Calculated properties

We ran GGA-PBEsol on Ti$_{6}$Co$_{5}$Ni$_{3}$Zn$_{2}$ intermetallic [Pm] and found that its enthalpy of formation is -0.40 eV per atom.
When NbMo$_{3}$S$_{3}$Se$_{5}$ [Cm] is calculated with DFT-LDA, the D(E) averaged from about 0.4 eV below to about 0.4 eV above E$_{F}$ is 0.339 states/eV per atom.
We ran GGA-PBEsol on Nb$_{2}$RuAl$_{3}$ intermetallic [P6$_{3}$/mmc] and found that its lowest ω$_{opt}$(Γ) (< 0 if imaginary) is 96.31 cm^-1.
When a Cu$_{Mg}$ center in magnesium platinum silicide Mg$_{2}$Pt$_{3}$Si [R-3m] (1 of 8 replaced) is calculated with LAK (remark: doubtful: it includes the strain energy of another functional's geometry), the ΔE$_{sub}$ is 1.27 eV.